Simulation summary

Task: estimate the DFT (r2SCAN) result for V<sub>3</sub>MnAl<sub>2</sub> (P4mm).
Answer: permittivity at 633 nm (ε1) 9.8 and permittivity at 633 nm (ε2) 26

Task: estimate the DFT (r2SCAN) result for CaPd<sub>5</sub>Ga<sub>7</sub> (Imm2).
Answer: permittivity at 633 nm (ε1) -8.7 and permittivity at 633 nm (ε2) 18

Task: estimate the DFT (r2SCAN) result for CaY4Au5 (P4/mmm).
Answer: permittivity at 633 nm (ε1) -5.0 and permittivity at 633 nm (ε2) 5.6

Task: estimate the DFT (r2SCAN) result for Hf3GeN2 (P63/mmc).
Answer: permittivity at 633 nm (ε1) -16 and permittivity at 633 nm (ε2) 35

Task: estimate the DFT (r2SCAN) result for Sc<sub>2</sub>TiNi<sub>3</sub> (Immm).
Answer: permittivity at 633 nm (ε1) 0.07 and permittivity at 633 nm (ε2) 18

Q: What does DFT (r2SCAN) give for YRhGa (Pnma)?
A: The permittivity at 633 nm (ε1) is -0.73 and the permittivity at 633 nm (ε2) is 17.

Q: What does DFT (r2SCAN) give for ScMg<sub>2</sub>Au (Cmcm)?
A: The permittivity at 633 nm (ε1) is -11 and the permittivity at 633 nm (ε2) is 14.

Q: What does DFT (r2SCAN) give for YNi<sub>3</sub>P<sub>2</sub> (C2/m)?
A: The permittivity at 633 nm (ε1) is 0.86 and the permittivity at 633 nm (ε2) is 16.